Calculations on the band of the C-Si stretch of SiH3 bonded to C (mixed with the skeletal bend at C bonded to four Si; one mode per cell) at the reacting site after the step SiH4(g) → SiH3* + H* (at the two atoms of one dimer (bare Si and bare C)) on (2×1) reconstruction of clean Si(001) (cell area 2.4 nm²) with DFT-PBEsol (remark: another conformer than in r2SCAN+rVV10; the product may have lower forms) yield a mean bond length ⟨r⟩ of the stretching bonds of 1.889 Å.
With DFT-r2SCAN, we obtain for an O atom (bonded to 3 In and 1 Zn; 2.53 Å from the defect) at an O vacancy (charge +2; the missing O was bonded to 4 In; nearest metals In at 2.2 Å, In at 2.5 Å, In at 2.5 Å, In at 2.6 Å and In at 3.1 Å) in amorphous In-Ga-Zn-O (In:Ga:Zn = 4:1:1) (remark: not checked against measurements; a learned potential made the glass; without the cell's charged background, about 0.2 eV higher per unit of positive charge; with the core hole its sign may differ) an initial-state chemical shift of the O 1s binding energy from its mean in the defect-free film of 0.92 eV and an initial-state chemical shift of the O 1s XPS binding energy from the same atom's defect-free value of 0.55 eV.
With r2SCAN with HSE06 band edges, we obtain for Au on In's site in InAlP2 (space group P-4m2) a q_max (stable charge states) of 1 e and a minimum stable charge q_min of -2 e.
With DD-PBE0 on HSE06 geometries, we obtain for Ag_Al in sapphire (aluminum(III) oxide) (charge 0, spin 1, about C3 symmetry, nucleus: Al with 6 O at 1.82 to 1.99 Å, 3.25 Å from the atom with the most spin, mean of 3 alike) (remark: the isotropic part lacks core polarization) an isotropic component of the aluminum-27 hyperfine interaction of -2.86 MHz and a ²⁷Al dipolar hyperfine coupling b (A_∥ = a_iso + 2b) of 0.39 MHz.